* an isolated pair of neutral Si and Ta atoms, lowest electronic state found, relative to the separate atoms: scalar-relativistic Hartree-Fock (remark: not checked against measurements; lacks spin-orbit coupling, which matters here) V(r = 0.9 Å) 190.1 eV, V(r = 1 Å) 122.2 eV, V(r = 1.1 Å) 78.31 eV, V(r = 1.2 Å) 50.72 eV, V(r = 1.3 Å) 33.42 eV, V(r = 1.4 Å) 22.04 eV
* clean (110) facet of Mo, reaction MoO2Cl2 → MoO2Cl* + Cl* at a full inhibitor layer of (dimethylamino)trimethylsilane (bound by SiMe3(NMe2) → SiC5H14N* + ½ H2; 2.0 per nm²), less one molecule per cell,, surface cell area 1.54 nm², p = 10 Pa: transition-state theory on optB88-vdW//r2SCAN+rVV10 (remark: not checked against measurements; the product can fall back, so it assumes a further step that takes 1 s; with estimated vibrations) base-10 logarithm of the per-site net rate in s⁻¹ at 250 °C, assuming no competing reactions -1.1, base-10 logarithm of the per-site net rate in s⁻¹ at 400 °C, assuming no competing reactions -0.8, base-10 logarithm of the per-site net rate in s⁻¹ at 550 °C, assuming no competing reactions -0.7
* H interstitial in amorphous In-Ga-Zn-O (In:Ga:Zn = 1:2:1), structure 6, 171 atoms per cell, EF = EC, μ = ½E(H2): HSE06 (relaxed in HSE06) (remark: a learned potential made the glass; the activation energy is too high, to judge by measurements) E_f + Em (lowest formation energy, long-range migration barrier), q = +1 0.54 eV
* 4H-SiC, point defect Bi_C, polytype 4H, h site of the C sublattice, defect charge +1: PBEsol (partly with r2SCAN force constants) + T-matrix (remark: not checked against measurements; the defect's scattering is probably a little low; a weak resonance can come from the cell's size; from a small supercell, whose images affect the defect strongly) frequency of resonant phonon scattering 2.9 THz
* bare C54-TiSi2(001), surface Ti atom (bonded to 8 Si, and to Co of the adsorbate; level with the adsorbate-free surface's top heavy atom) beside reacted CoCp(CO)2 (split into C5H5Co (on Si and Ti), CO (on Ti) and CO (on Si and Ti)), coverage 0.64 per nm²: PBEsol ΔSCF on r2SCAN+rVV10 geometries (remark: its lab check passed, but had no case like this; the thin slab distorts; the surface is metastable, as it has a lower form; its calibration, in a metal, may not carry over; other products may be lower) Ti 2p3/2 BE (vs. EF, one-point calibration to experiment) 453.96 eV
* clean (111) facet of Cu, inhibitor layer of 1-octanethiol (bound by OctSH → C8H17S* + ½ H2), supercell area 1.48 nm², surface density 0.7 molecules per nm²: r2SCAN+rVV10 E_vac − EF 4.16 eV
* amorphous SiO2 surface with an OH density of 4.1 nm⁻², pentakis(dimethylamido)tantalum adsorbed on a full inhibitor layer of bis(dimethylamino)dimethylsilane (bound by SiMe2(NMe2)2 + H* → SiC4H12N* + C2H7N; 2.1 per nm²), simulation cell cross-section 1.45 nm²: ωB97M-V//r2SCAN+rVV10 (remark: not checked against measurements; one patch of a glass that a learned potential made; the slab has a lower form) non-dissociative adsorption energy (negative if bound) -0.91 eV
* amorphous Ga2O3, Ga atom (bonded to 5 O; 3.55 Å from the defect) at an O vacancy (charge +2; the missing O was bonded to 4 Ga; nearest metals Ga at 2.1 Å, Ga at 2.2 Å, Ga at 2.3 Å, Ga at 2.4 Å and Ga at 3.3 Å): r2SCAN meta-GGA (remark: not checked against measurements; a learned potential made the glass; without the cell's charged background, about 0.2 eV higher per unit of positive charge; with the core hole its sign may differ) initial-state ΔBE(Ga 1s) vs. the Ga mean in the defect-free film 0.27 eV, Ga 1s binding energy shift without final-state effects, relative to the same atom in the absence of the defect 0.17 eV
* cubic NiAl (Pm-3m), free-standing (110) slab, 0.61 nm thick,, thickness: 3 atomic layers, adsorbate: Cl (ordered, top side only), coverage: 8.6 atoms/nm²: RPBE on rescaled r2SCAN geometries (remark: not checked against measurements; the adsorbed atoms are so close that they probably repel and overlap) chlorine adsorption energy ΔE_ads per adatom (referenced to ½ Cl2, negative if favorable, without zero-point correction) -1.38 eV
* MgAl2O4 spinel (Fd-3m), Na on Al's site: DD-RSH-CAM minimum Na–O interatomic distance in charge state -2 2.19 Å, Na dopant offset from the lattice site at q = -2 0.00 Å
* 3-layer stack of GaSe in AbbA BaaB AbbA stacking, stacking notation starts at the bottom, capitals mark anions: rev-vdW-DF2 (remark: not checked against measurements) electrostatic potential offset of layer 2 relative to layer 1 (averaged over each layer's atoms, layers labelled from the bottom) 11.3 mV, electrostatic potential offset of layer 3 relative to layer 2 (averaged over each layer's atoms, layers labelled from the bottom) -11.3 mV
* Pca2_1 HfO2 (110) slab in vacuum (16 cation layers), bulk polarization along c, pristine surfaces: r2SCAN+rVV10 (remark: not checked against measurements; the k-mesh can miss a band edge) electron affinity (EA) based on the bulk conduction band edge, averaged over the top and bottom surfaces 1.23 eV
* a-SiBCN containing 8 at.% H (Si28B24N54C8H10 cell), one Ar atom, one cell's bottleneck, ring composition 3 Si, 4 B, 1 C, 6 N, center 1.37 Å from the nearest unperturbed host atom, shortest guest–host distance 2.17 Å (Ar–H): PBE0-D3(BJ) on r2SCAN+rVV10 geometries (remark: not checked against measurements; the glass is a bond-switching model) permeation barrier (highest point on the lowest-barrier path through the glass, relative to the free gas) 2.32 eV, percolation barrier for diffusion through the glass, measured from the deepest site 2.63 eV
* in-layer Cu interstitial defect in free-standing ML 2H-MoTe2: dielectric-dependent range-separated hybrid r2SCAN (remark: such values missed their lab check) E(+1/0) - E_VBM 0.78 eV, donor ionization energy (+1/0) 1.13 eV, (+1/0) charge transition level relative to the vacuum level -4.62 eV, acceptor ionization energy (0/−1) 1.36 eV, E_CBM - E(0/−1) 0.54 eV, (0/-1) charge transition level relative to the vacuum level -4.04 eV
* phosphosilicate glass (P/Si molar ratio 0.125, simulated as Si32P4O74), reaction Si-O + H2 → Si-H + H-O of one molecule with one Si-O bond, average of 3 typical bonds: r2SCAN on r2SCAN+rVV10 geometries (remark: the same calculation in r2SCAN+rVV10 missed its lab check on reaction energies; the glass is a bond-switching model) ΔrE relative to the infinitely separated molecule and glass, negative if exoergic 1.42 eV
* w-AlN:In with In at 16.7% of cation sites, (0001) thin film under -3% biaxial strain, one quasirandom Al40In8N48 supercell: r2SCAN+rVV10 (remark: not checked against measurements) static relative permittivity εr normal to c at constant strain 7.95, static dielectric tensor component ε33 at fixed strain 9.27